Simulation summary

| formula | case | functional | remark | binding energy (positive if bound) relative to 2 separate atoms of interstitial F 3.4 Å into the monoclinic HfO2 (Fermi level at the VBM of monoclinic HfO2) [eV] | binding energy (positive if bound) relative to 2 separate atoms of interstitial F 3.4 Å into the monoclinic HfO2 (Fermi level at mid-gap of monoclinic HfO2) [eV] |
|---|---|---|---|---|---|
| V_O with 2 added F near the m-HfO2(001)/a-SiO2 interface | interface 1, 1.5 Å deep in the monoclinic HfO2 | DFT-HSE06 | one site in one model; a lower state of another sort isn't counted; not checked against measurements | 6.19 | 6.19 |